First-principles data

glassy Ga2O3, Ga atom (bonded to 5 O; 3.52 Å from the defect) at an O vacancy holding one H (charge -1; as H on metal; the missing O was bonded to 3 Ga; nearest metals Ga at 1.7 Å, Ga at 1.9 Å, Ga at 2.2 Å, Ga at 2.7 Å and Ga at 3.2 Å) | DFT (r2SCAN) (remark: not checked against measurements; a learned potential made the glass; metals trap two of the electrons, and in HSE06 such forms are almost never as stable as charge +1; without the cell's charged background, about 0.2 eV higher per unit of positive charge; with the core hole its sign may differ) | initial-state Ga 1s binding-energy shift (relative to its element's mean in the defect-free film) 0.17 eV | initial-state Ga 1s binding-energy shift (relative to the same atom without the defect) 0.03 eV
substitutional Ni (Ru site, 2.2 Å deep) in Ru/Si-terminated RuSi(110) (CsCl prototype) | rev-vdW-DF2 (remark: this method missed its lab check on pure metals) | substitution energy (Ni taken from ferromagnetic solid Ni, Ru returned to solid Ru) 0.61 eV | segregation energy (from the like site 4.2 Å deep, negative if this site is favored) -0.39 eV
single F-for-O substitution in a low-density model of amorphous InGaZnO4 at 5.53 g/cm³, site-averaged value | HISS (remark: a learned potential made the glass; not checked against measurements; some of its traps are shallow in r2SCAN, and may ionise in a larger cell) | transition level below conduction band (+1/-1) -0.26 eV
SiO2/strained-Si0.75Ge0.25(001) (in-plane lattice constant of Si), Si atom (bonded to 4 O at 1.59 to 1.73 Å; 2.4 Å from the defect's centre; 1.5 Å into the amorphous SiO2 from the interface) at interstitial H (charge +1; 1.4 Å into the amorphous SiO2 from the interface) in a stack | HSE06 ΔSCF (remark: atoms' shifts narrowly missed their lab check; one small model of the interface; the alloy is an ordered stand-in; the frozen core made Si's shifts 12% too large in test molecules) | core-level Si 2p binding-energy shift (relative to the same atom without the defect) 1.35 eV
isolated neutral V–Te diatomic system, lowest state found, referenced to the free atoms | scalar-relativistic r2SCAN (remark: not checked against measurements) | interaction energy (0.3 Å apart) 7714.9 eV | interaction energy (0.35 Å apart) 5208.2 eV | interaction energy (0.4 Å apart) 3657.4 eV | interaction energy (0.45 Å apart) 2656.1 eV | interaction energy (0.5 Å apart) 1962.0 eV | interaction energy (0.6 Å apart) 1074.1 eV
cubic aluminum [#225], sulfur in an interstitial position (S_i) | r2SCAN + defect scattering theory | residual resistivity in the dilute limit 4.60 μΩ cm per at.%
adsorbed NO layer on Si-terminated h-MoSi2(10-11), supercell area of 1.07 nm² | RPBE//rev-vdW-DF2 (remark: not checked against measurements; the surface itself rearranges; at best metastable in rev-vdW-DF2; a structure isn't fully relaxed) | mean adsorption energy per adsorbate (negative if bound) (10.3 per nm²) -0.88 eV
non-crystalline Si3N4 with 4.3 surface NH2 and 4.3 surface NH per square nanometer, tetrakis(dimethylamido)hafnium adsorbed on a full inhibitor layer of acetylacetone (enol) (bound by Hacac + NH2* → C5H7O2* + NH3; 3.4 per nm²), surface cell area 1.16 nm² | optB88-vdW//r2SCAN+rVV10 (remark: not checked against measurements; one patch of a glass that a learned potential made; the slab has a lower form) | molecular adsorption energy (negative if bound) -1.17 eV
isolated neutral Co–Co diatomic system, lowest-energy electronic solution found, head-on encounter, energy as ECM | scalar-relativistic PBE0 (remark: not checked against measurements) | distance of closest approach (at 1 eV) 1.697 Å | distance of closest approach (at 3 eV) 1.555 Å | distance of closest approach (at 10 eV) 1.353 Å | distance of closest approach (at 30 eV) 1.144 Å | distance of closest approach (at 100 eV) 0.916 Å | distance of closest approach (at 300 eV) 0.712 Å
the reaction cyclo[CH(O)CHCH2CHCHCH]* + O* → cyclo[CH(O)CHCHCHCHCH]* + OH* on Ir(111) | rev-vdW-DF2 (remark: this method missed its lab check) | activation barrier from the separately adsorbed reactants 1.57 eV
a single Ta adatom at a close-packed step of W(110) | r2SCAN+rVV10 (remark: the slab's magnetism may be an artefact) | distance to the nearest W atom (at the step's foot) 2.51 Å | Bader charge (at the step's foot) 0.38 e | magnitude of its Hirshfeld spin moment (at the step's foot) 0.00 μB
first transition state in the aqueous cleavage of the Si-N bond of Si(OSi(OH)3)(OH)2-NHSiH3 (a cluster model of nitride with silica on it) by water, 3 further explicit waters, in pure water, associative path; at this point: Si-O forms | B3LYP-D4/C-PCM | Si-N distance (bond to the leaving group) 1.863 Å | magnitude of the imaginary frequency 140 cm-1 | Si-O distance (forming bond) 2.362 Å | angle between the forming bond and the bond to the leaving group 177 degrees
tetragonal (P4mm) PbTiO3(001) sandwiched between RuO2-terminated SrRuO3(001) electrodes under short-circuit conditions, ferroelectric thickness 13 cation layers, PbO terminal planes, cubic perovskite SrRuO3 contacts strained to match the film, ideally abrupt interfaces, one domain | TASK on r2SCAN+rVV10 geometries (remark: not checked against measurements; a band edge is near the Fermi level in r2SCAN+rVV10, so carriers may spill into the film) | out-of-plane electric field in the film (negative if it opposes the polarization) -5.0 MV/cm
single Sb atom on freestanding monolayer 1H-WSe2 with one W and three adjacent Se atoms removed from the upper face | RPBE on r2SCAN+rVV10 geometries (remark: the same calculation in r2SCAN+rVV10 missed its lab check) | binding energy (at its deepest site, against the free atom, positive if bound) 1.88 eV | energy relative to the free atom (at the transition state for passing through) -0.87 eV | energy relative to an adatom on the pristine sheet (at its deepest site) -1.96 eV | energy relative to an adatom on the pristine sheet (at the transition state for passing through) -0.95 eV
gas-phase dissociative electron attachment e⁻ + GeH2(NCMe) → GeH2⁻ + MeCN, NCMe: acetonitrile | PBE0-D3(BJ)//ωB97X-D3(BJ) (remark: not checked against measurements) | thermochemical threshold energy at 0 K -0.40 eV
wurtzite Al0.67Sc0.33N doped with Si (12.5% of cation sites), charge-compensated by cation vacancies (4.17% of cation sites), zero external stress, random alloy modelled by one Al24Sc16Si6N48 SQS | hybrid DFT (HSE06) | static permittivity perpendicular to c (at fixed strain) 9.60 | static permittivity along c (at fixed strain) 12.56